Ag3 Bi1 Cd2 O6 [C2/m] ((010)-plane biaxial strain: -1%) was studied in MACE-MPA-0 (machine-learned potential), where its volume equals 16 Å^3/atom.